Calculated properties

[r²SCAN on HSE06 geometries] 4H-silicon carbide, B_{Si}–B_{Si}, 4H polytype, charge -1, spin 1/2, on the hexagonal site of Si and the hexagonal site of Si, about C1 symmetry, nucleus: Si with 4 C at 1.87 to 1.90 Å, 1.87 Å from the atom with the most spin, mean of 2 alike: spin-up minus spin-down electron count in the atom's Voronoi cell = 0.008 electrons